DFT results

When TaCo₂P [I4₁/amd, #141] is calculated with PBE, the largest atomic spin magnetic moment is 0.000 μB.

We ran PBEsol on ScBa2Ag3O7 [Pmmm] (at 8 GPa) and found that its lattice parameter a is 3.815 Å, its lattice parameter b is 4.039 Å, its unit-cell parameter c is 11.64 Å, its mass density is 6.991 g/cm3, its average distance from each atom to its closest neighbor is 2.132 Å and its average Ag-site bond length (first coordination sphere) is 2.033 Å.

When a freestanding sheet of HfZrTiS₆ is calculated with r²SCAN, the effective mass of electrons is 0.58 mₑ.

When YCuOS [Pmm2] (+2.4% biaxial strain in the (001) plane) is calculated with MACE-MPA-0 (machine-learned potential) (remark: without LO-TO splitting), the highest-frequency Γ mode without LO–TO splitting is 362 cm-1.